DFT results

With GGA-PBE, we obtain for FePtNi2 intermetallic (space group Pmm2) (under biaxial strain of -3% in the (001) plane) a lattice constant a of 3.548 Å, a lattice constant b of 3.601 Å, a lattice constant c of 7.606 Å, a density of 12.59 g/cm³, a mean distance to the nearest neighbour of 2.512 Å and a shortest distance from Fe to its first shell of neighbours of 2.491 Å.